Calculated properties

Compound; Symmetry; Functional; Plasma frequency ω_p [eV]; v_F,rms [×10⁵ m/s]; ρ_0λ product [×10⁻¹⁶ Ω m²]; Lowest plasma frequency ω_p [eV]; Largest principal value of ω_p [eV]; Product of resistivity and electron mean free path along the most favourable axis [×10⁻¹⁶ Ω m²]
Sn₂V₃Ti₃; Pmm2; r2SCAN meta-GGA; 1.66; 1.48; 28.6; 1.43; 1.97; 21.9
AuRhRuNb; Pmmm; r2SCAN meta-GGA; 4.43; 3.93; 11.4; 3.83; 5.26; 7.89
Rh₅TiCa₂Si₂; P4/mbm; r2SCAN meta-GGA; 3.48; 4.92; 20.7; 2.39; 4.98; 9.75
CuTa₅; Cmmm; r2SCAN meta-GGA; 5.10; 4.08; 8.25; 4.47; 5.83; 6.23
LaYSi; P4/nmm; r2SCAN meta-GGA; 2.34; 3.37; 32.2; 2.30; 2.43; 29.7
Ga₃CuSc₃; C2/m; r2SCAN meta-GGA; 2.52; 2.69; 23.3; 1.93; 3.05; 18.2
InSc₃O; Cmcm; r2SCAN meta-GGA; 3.22; 3.38; 17.3; 1.50; 4.79; 8.57
YCe₃N₄; Cmmm; r2SCAN meta-GGA; 2.89; 2.39; 20.4; 2.84; 2.95; 19.3
FeZr₂Ge; P2₁/m; r2SCAN meta-GGA; 1.87; 2.21; 33.8; 1.46; 2.28; 23.8
YSeS; P21/c; r2SCAN meta-GGA; 1.37; 4.66; 133; 0.61; 1.85; 78.4
ZnMgEu; P6̄2m; r2SCAN meta-GGA; 3.16; 3.32; 18.9; 2.69; 3.93; 12.5
Sn₄Cu₉Ba; I4/mcm; r2SCAN meta-GGA; 2.92; 5.70; 33.8; 2.44; 3.14; 28.9
Mg₆YLa₅; Cmmm; r2SCAN meta-GGA; 2.53; 2.73; 23.4; 2.47; 2.63; 19.9
ThGdB₈; Cmmm; r2SCAN meta-GGA; 3.64; 5.83; 23.1; 2.82; 4.26; 16.9
Ir₂NiO₆; P321; r²SCAN+U; 1.39; 1.24; 38.5; 1.21; 1.69; 28.7
CrZrSi; Pnma; r2SCAN meta-GGA; 2.73; 2.80; 20.4; 1.35; 4.28; 9.11